First-principles data

At the rev-vdW-DF2 level, an adlayer of atomic H on Ru(10-15) (1.35 nm² cell) shows a work function at a coverage of 8.9 per nm² of 5.34 eV, an average Bader charge per adsorbate at a coverage of 8.9 nm⁻² of -0.24 e, a work function at a coverage of 11.8 per nm² of 5.32 eV, an average Bader charge per adsorbate at a coverage of 11.8 nm⁻² of -0.23 e, a work function at a coverage of 14.8 per nm² of 5.52 eV and an average Bader charge per adsorbate at a coverage of 14.8 nm⁻² of -0.21 e. At the RPBE on rescaled r²SCAN geometries level, a free-standing 1 nm diameter [110] nanowire of CoSi (space group P213) (46 atoms per repeat, as Co23Si23) (remark: this method missed its lab check on elements' work functions) shows a workfunction ϕ of 4.45 eV. At the r²SCAN+rVV10 level, Cl-covered W(110) at a coverage of 14.2 Cl atoms/nm², starting from the clean surface (0.85 nm^2 surface supercell) (remark: a rebuilt layer, which a real surface needn't reach; this method missed its lab check on level shifts) shows a vacuum level relative to the Fermi level of 5.75 eV and a ΔΦ relative to the unmodified surface of 0.81 eV. According to RPBE on rescaled r²SCAN geometries, a free-standing 0.43 nm diameter [100] nanowire of NiSi2 (space group Fm-3m) (6 atoms per repeat, as Ni2Si4) (remark: this method missed its lab check on elements' work functions; partly reconstructed from the ideal cut; counted from a Fermi level inside its gap) has a workfunction ϕ of 4.24 eV. According to r²SCAN, an unsupported Ø 0.81 nm nanowire with [111] axial orientation, made of Ir (space group Fm-3m) (24-atom repeat unit) (remark: this method missed its lab check on elements' work functions; magnetic here, unlike the bulk, perhaps spuriously) has a workfunction ϕ of 4.94 eV. According to rev-vdW-DF2, an adlayer of hydrogen atoms on the Ni/Si-terminated NiSi(010) slab (bulk lattice parameters b < a < c) (cell cross-section 1.16 nm^2) (remark: the surface itself rearranges; at best metastable in rev-vdW-DF2; may be far too high, as forms that rebuild the surface were set aside) has a work function at a coverage of 20.8 per nm² of 4.56 eV and an average Bader charge per adsorbate at a coverage of 20.8 nm⁻² of -0.42 e. At the r²SCAN+rVV10 level, Cl-covered Al(110) at a coverage of 4.4 Cl atoms/nm², starting from the clean surface (0.90 nm^2 surface supercell) (remark: this method missed its lab check on level shifts) shows a vacuum level relative to the Fermi level of 5.17 eV and a ΔΦ relative to the unmodified surface of 0.99 eV. At the RPBE on rescaled r²SCAN geometries level, an unsupported Ø 0.58 nm nanowire with [110] axial orientation, made of MoSi2 (molybdenum silicide) (space group I4/mmm) (wire stoichiometry Mo3Si6, 9 atoms in the 1D unit cell) (remark: this method missed its lab check on elements' work functions; partly reconstructed from the ideal cut; counted from a Fermi level inside its gap) shows a workfunction ϕ of 4.59 eV.